First-principles data

Formula, Symmetry, System, Method, Result
AsCa2Mg4N3, #1, "lanthanum replacing calcium (5-fold site), 1-in-6 replacement", r2SCAN+D3(BJ)-ATM, net spin moment of the cell 1 μB; largest spin moment on one atom 0.063 μB
CaZn2Sb2, P-3m1, "Sn substituting for Sb, 1 in 12", PBEsol, lattice constant a 4.404 Å; lattice constant c 7.369 Å; mean distance from the doped site to its 4 nearest neighbours 2.645 Å; change in volume per atom -0.315 %
SrCaBr4, R-3m, "neutral Ca vacancy, 24-atom cell, from the pure elements", PET-OMat-S (machine-learned potential), defect formation energy 7.48 eV
α-NiS, -, "(10-10) face, d_slab = 11.8 Å", PBEsol, mean distance to the nearest neighbour 2.303 Å; distance between the film's outermost nuclei 10.66 Å; shortest distance between two atoms 2.286 Å
A15 IrTi3, -, "neutral iridium vacancy, titanium-rich, 32 atoms/cell", PET-MAD-S 1.6 (machine-learned potential), defect formation energy 2.65 eV
Bi2Se2Te, #12, "2D sheet, 1-layer slab", PBE+D3(BJ), electron affinity 4.67 eV
ordered W0.5Mo0.5Te2, #187, "neutral tellurium on the molybdenum site, supercell of 24 atoms", optB88-vdW, theoretical gap between filled and empty levels 0.000 eV
NbWS4, Pmmn, "sheet, 1 layer", PBE+D3(BJ), cleavage energy 0.57 J/m2